Computed values

Task: estimate the DFT-r2SCAN result for Sc3FeC4 [Immm].
Answer: net magnetization 0.06 Bohr magnetons per atom

Q: What does r2SCAN+rVV10 give for Y(BH4)3 [P-43m]?
A: The net magnetization is 0.00 Bohr magnetons per atom.

Q: What does r2SCAN+U give for NiCoFeO4 [P4122]?
A: The net magnetization is 0.43 Bohr magnetons per atom.

Q: What does DFT-PBE give for Tb3Ni13B2 [P6/mmm] (remark: 4f moments left out)?
A: The net magnetization is 0.08 Bohr magnetons per atom.

Q: What does DFT-HSE06 give for Cu4SiP8 [I41/a]?
A: The net magnetization is 0.00 Bohr magnetons per atom.

Q: What does DFT-r2SCAN give for LiOsO3 [R32]?
A: The net magnetization is 0.00 Bohr magnetons per atom.

Task: estimate the DFT-r2SCAN result for Rh3PdHg4Tl2 [I4/mcm].
Answer: net magnetization 0.00 Bohr magnetons per atom

Task: estimate the DFT-PBE result for Bi2O3 [Cmc21].
Answer: net magnetization 0.00 Bohr magnetons per atom

Task: estimate the r2SCAN+U result for spinel CoCr2O4.
Answer: net magnetization 0.43 Bohr magnetons per atom
When it is measured, the saturation moment per atom is 0.0257 μB (spinel).

Q: What does HSEsol give for Cs2Pd3Se5 [P-6m2]?
A: The net magnetization is 0.00 Bohr magnetons per atom.

Q: What does DFT-r2SCAN give for HgAu2O4 [I41/a]?
A: The net magnetization is 0.00 Bohr magnetons per atom.

Task: estimate the r2SCAN+D4 result for C6H4O2NCl [P1].
Answer: net magnetization 0.00 Bohr magnetons per atom

Q: What does r2SCAN+rVV10 give for inverse spinel CuFe2O4 [Imma]?
A: The net magnetization is 0.14 Bohr magnetons per atom.
Experiment gives CuFe2O4 (inverse spinel, Fd-3m) a saturation moment per atom of 0.186 μB.

Task: estimate the DFT-r2SCAN result for Na2CdH4 [Fd-3m].
Answer: net magnetization 0.00 Bohr magnetons per atom

Task: estimate the DFT-r2SCAN result for Na5LiBi3 [Ama2].
Answer: net magnetization 0.00 Bohr magnetons per atom

Q: What does DFT-r2SCAN give for BaY2H7 [I4/mmm]?
A: The net magnetization is 0.00 Bohr magnetons per atom.